At the DFT (PBE) level, NbAlPb<sub>2</sub>O<sub>6</sub> (P4/mmm, #123) ((001) in-plane biaxial strain of +2%, no out-of-plane cell relaxation) (remark: doubtful) shows an orientationally averaged electronic relative permittivity ε<sub>r</sub>,∞ of 7.076.

At the DFT (PBE) level, In<sub>2</sub>YN<sub>3</sub> (P-3m1, #164) (remark: doubtful) shows an orientationally averaged electronic relative permittivity ε<sub>r</sub>,∞ of 10.10 and a zero-frequency electronic refractive index (directional average) of 3.178.

According to DFT (PBE), zinc-blende AlN has an orientationally averaged electronic relative permittivity ε<sub>r</sub>,∞ of 4.582, a zero-frequency electronic refractive index (directional average) of 2.140 and a birefringence (n<sub>e</sub> − n<sub>o</sub>) of 0.000. Experimentally, it has an electronic permittivity of 4.2 (zinc blende). Experimentally, AlN (P63mc) has a refractive index of 2.154 (at 589 nm).

At the DFT (PBE) level, ZnLiN (P-43m, #215) (remark: doubtful) shows an orientationally averaged electronic relative permittivity ε<sub>r</sub>,∞ of 7.733 and a zero-frequency electronic refractive index (directional average) of 2.781.

At the DFT (PBEsol) level, Ag<sub>2</sub>S (Cmcm, #63) (+2.4% (100) biaxial strain) (remark: doubtful) shows an orientationally averaged electronic relative permittivity ε<sub>r</sub>,∞ of 9.806 and a zero-frequency electronic refractive index (directional average) of 3.131. Measurements on unstrained Ag2S (P21/c) find a refractive index of 3.55 (at 589 nm, only one index listed).

At the DFT (PBEsol) level, Ag<sub>2</sub>CO<sub>3</sub> (C2/m, #12) (using the Na<sub>2</sub>CO<sub>3</sub> cell parameters) (remark: doubtful) shows an orientationally averaged electronic relative permittivity ε<sub>r</sub>,∞ of 4.754 and a zero-frequency electronic refractive index (directional average) of 2.180.

According to PBE+D3(BJ), SnO<sub>2</sub> (P6<sub>3</sub>mc, #186) (+3% (0001) biaxial strain) (remark: doubtful) has an orientationally averaged electronic relative permittivity ε<sub>r</sub>,∞ of 4.901. Experimentally, unstrained SnO2 (rutile, P42/mnm) has an electronic permittivity of 3.92 (low temperature).

At the DFT (PBEsol) level, ZnCd<sub>2</sub>MgSe<sub>4</sub> (Amm2, #38) (remark: doubtful) shows an orientationally averaged electronic relative permittivity ε<sub>r</sub>,∞ of 6.971 and a zero-frequency electronic refractive index (directional average) of 2.640.

According to PW91, InScN<sub>2</sub> (P4/mmm, #123) (remark: doubtful) has an orientationally averaged electronic relative permittivity ε<sub>r</sub>,∞ of 11.51.

According to DFT (PBE), HfNF (F-43m, #216) has an orientationally averaged electronic relative permittivity ε<sub>r</sub>,∞ of 5.890, a zero-frequency electronic refractive index (directional average) of 2.427 and a birefringence (n<sub>e</sub> − n<sub>o</sub>) of 0.000.

According to PBE+D3, 3C-SiC (F-43m, #216) has an orientationally averaged electronic relative permittivity ε<sub>r</sub>,∞ of 6.944, a zero-frequency electronic refractive index (directional average) of 2.635 and a birefringence (n<sub>e</sub> − n<sub>o</sub>) of 0.000. Measurements on SiC (F-43m) find an electronic permittivity of 6.5 (3C) and a refractive index of 2.63 (3C (β), at 671 nm, approximate). Measurements on SiC (α (4H or 6H)) find a size of the birefringence of 0.043 (single crystal, at 589 nm).

According to r2SCAN+D3(BJ)-ATM, NbSe<sub>2</sub>Br<sub>2</sub> (C2/m, #12) (+2.4% (001) biaxial strain) (remark: doubtful) has an orientationally averaged electronic relative permittivity ε<sub>r</sub>,∞ of 6.483 and a zero-frequency electronic refractive index (directional average) of 2.546.